Simulation summary

Calculations on a free-standing (100) film of 6 cation layers cut from polar orthorhombic (Pca21) Hf0.5Zr0.5O2 (polar axis c, Hf and Zr in alternate planes, with 2 × (O added as a peroxide) on each face per 26 Å² cell) with r2SCAN+rVV10 (remark: not checked against measurements) yield an avg. cation Bader charge, cation layer no. 1 from positive polar face of 2.60 e, an avg. cation Bader charge, cation layer no. 2 from positive polar face of 2.67 e, an avg. cation Bader charge, cation layer no. 3 from positive polar face of 2.67 e, an avg. cation Bader charge, cation layer no. 4 from positive polar face of 2.67 e, an avg. cation Bader charge, cation layer no. 5 from positive polar face of 2.67 e and an avg. cation Bader charge, cation layer no. 6 from positive polar face of 2.60 e.

Calculations on a free-standing (001) film of 8 cation layers cut from tetragonal (P42/nmc) ZrO2 (indexed on a 3.6 × 3.6 × 5.2 Å cell, in-plane lattice relaxed, with areas as cut, bare) with r2SCAN+rVV10 (remark: not checked against measurements; the film left that phase as it relaxed, and what it became depends on the search) yield a mean cation q_Bader (cation layer 1 from the surface, two-face average) of 2.62 e, a mean cation q_Bader (cation layer 2 from the surface, two-face average) of 2.66 e, a mean cation q_Bader (cation layer 3 from the surface, two-face average) of 2.67 e and a mean cation q_Bader (cation layer 4 from the surface, two-face average) of 2.67 e.